r2SCAN run on (001) orthorhombic Zr2TiRh3 surface (space group Immm), 14.6 Å slab finished: E_surf = 1.60 J/m2
LDA run on (100) tetragonal Mn2Hg5 surface (space group P4/mbm), 4.9 Å slab (remark: doubtful: it includes the strain energy of another functional's geometry) finished: E_surf = 1.51 J/m2
EAM (force field) run on (100) tetragonal Fe2PtNi surface (space group I4/mmm), 5.5 Å slab finished: E_surf = 2.29 J/m2
r2SCAN run on (10-10) hexagonal Pt2Si3 surface (space group P63/mmc), 6.8 Å slab finished: E_surf = 1.90 J/m2
WC run on (110) cubic ScZrPtPd surface (space group F-43m), 9.3 Å slab (remark: doubtful: it includes the strain energy of another functional's geometry) finished: E_surf = 1.42 J/m2
HSE06 run on (100) orthorhombic CaYZn4 surface (space group Immm), 4.4 Å slab (remark: doubtful: it includes the strain energy of another functional's geometry) finished: E_surf = 0.96 J/m2
HSE06 run on (100) tetragonal ZrCo2P2 surface (space group I4/mmm), 7.3 Å slab (remark: doubtful: it includes the strain energy of another functional's geometry) finished: E_surf = 2.17 J/m2
BEEF-vdW run on Rb2PtTe2 (space group Immm), (100) surface, 6.0 Å film (remark: doubtful: it includes the strain energy of another functional's geometry) finished: E_surf = 0.58 J/m2
r2SCAN run on (100) orthorhombic HgSe surface (space group Pmn21), 9.8 Å slab finished: E_surf = 0.03 J/m2
r2SCAN run on (11-20) trigonal HgAs2 surface (space group P-3m1), 9.2 Å slab (remark: doubtful: it includes the strain energy of another functional's geometry) finished: E_surf = 0.07 J/m2
HSE06 run on (010) orthorhombic CdHg2S2Se surface (space group Cmc21), 10.9 Å slab finished: E_surf = 0.21 J/m2
HSE12s+SOC run on LaRhNiSnSb (space group P4/nmm), (100) surface, 6.6 Å film (remark: doubtful: it includes the strain energy of another functional's geometry) finished: E_surf = 1.18 J/m2
TM run on (001) tetragonal Hf4TiN4 surface (space group I4/m), 4.5 Å slab (remark: doubtful: it includes the strain energy of another functional's geometry) finished: E_surf = 1.93 J/m2
HSE06 run on Zn4STe3 (space group I-42m), (100) surface, 8.8 Å film finished: E_surf = 0.69 J/m2
HSE06 run on Fe2Ir5Ni2 (space group C2/m), (110) surface, 10.6 Å film (remark: not the ground state; doubtful: it includes the strain energy of another functional's geometry) finished: E_surf = 2.64 J/m2
TM run on (100) tetragonal Ti2WB2 surface (space group P4/mbm), 6.0 Å slab (remark: doubtful: it includes the strain energy of another functional's geometry) finished: E_surf = 3.84 J/m2